{"formula": "CoCu2", "sg": "I4/mmm", "case": "-1% biaxial strain parallel to (110)", "xc": "DFT-r2SCAN", "DOS near EF (about ±0.2 eV) [states/eV per atom]": 0.611, "mean magnitude of the group velocity on the Fermi surface [10⁵ m/s]": 4.602, "spin polarisation in the vicinity of the Fermi level [%]": -56.80, "maximum site-projected spin moment [Bohr magnetons]": 1.845}
{"formula": "FeNiB2", "sg": "Amm2", "case": "-1.5% biaxial strain in the (001) plane", "xc": "DFT (LDA)", "DOS near EF (about ±0.2 eV) [states/eV per atom]": 0.498, "mean magnitude of the group velocity on the Fermi surface [10⁵ m/s]": 2.693, "spin polarisation in the vicinity of the Fermi level [%]": -1.06, "maximum site-projected spin moment [Bohr magnetons]": 0.706}